When a (10-10)-oriented surface of ReB2-type RuB2 (film thickness 10.0 Å) is calculated with MGGAC, the E_vac − E_F is 4.90 eV.

When a (101)-oriented surface of tetragonal intermetallic SrRh2Sn2 [I4/mmm] (film thickness 8.2 Å) is calculated with r²SCAN+SOC, the E_vac − E_F is 4.07 eV.

When Pb substituting for Sb (site 4 of 6) in a sheet of Sb2SSeTe (1 in 18) is calculated with LDA (remark: doubtful: the cells may differ in a second way, such as a distortion that only some of them made, so their differences needn't come from the stated change), the E_vac − E_F is 5.63 eV.

We ran rMS-RPBEl on a (110)-oriented surface of cubic intermetallic ScTiIrNi [F-43m] (film thickness 4.4 Å) and found that its E_vac − E_F is 3.45 eV.

When a (010)-oriented surface of orthorhombic intermetallic Zr3Pt3ZnAl2 [Amm2] (film thickness 18.3 Å) is calculated with HSE06, the E_vac − E_F is 3.95 eV.

We ran LDA on the (100) surface of Hf3In4 [P4/mbm] (15.2 Å film) and found that its E_vac − E_F is 4.06 eV.

When a (010)-oriented surface of monoclinic palladium selenide (Pd5Se4) [P21/c] (film thickness 9.2 Å) is calculated with optB88-vdW, the E_vac − E_F is 5.11 eV.

When a (100)-oriented surface of monoclinic intermetallic MnPt2Cu6 [C2/m] (film thickness 21.0 Å) is calculated with LDA (remark: not the ground state), the E_vac − E_F is 4.51 eV.